Computed values

[PBEsol+DMFT] Ru7Pt (space group P4/mmm): largest lasting moment of a d shell in the paramagnet = 0.154 μB, largest instantaneous moment of a d shell = 1.594 μB, mass enhancement of the quasiparticles = 1.211
[PBEsol+DMFT] monoclinic Co₂Pt₄Ni₃ (space group C2/m, no. 12): largest lasting moment of a d shell in the paramagnet = 1.427 μB, largest instantaneous moment of a d shell = 1.845 μB, mass enhancement of the quasiparticles = 2.640
[PBEsol+DMFT] tetragonal MnRu₄Sn₃ (space group I4/mmm, no. 139): largest lasting moment of a d shell in the paramagnet = 3.698 μB, largest instantaneous moment of a d shell = 3.842 μB
[PBEsol+DMFT] orthorhombic FeNi₂B (space group Pnma, no. 62), biaxially strained by +1% in the (001) plane: largest lasting moment of a d shell in the paramagnet = 1.823 μB, largest instantaneous moment of a d shell = 2.340 μB